compound & system & method & remark & Gibbs free energy barrier at 25 °C (largest rise from the reactants or any preceding minimum) [kJ/mol] \\
\hline
Si–O bond cleavage in Si(OSiH$_3$)(OH)$_2$-OH (a cluster model of SiO$_2$) by HF together with H$_3$O⁺ in aqueous solution & 3 further explicit waters, etchant at 1 mol/L, its parts already together, an alternative to the lowest path found, associative path & LC-ωPBE-D3(BJ)/SMD//B3LYP-D4 & this method missed its lab check & 74.7 \\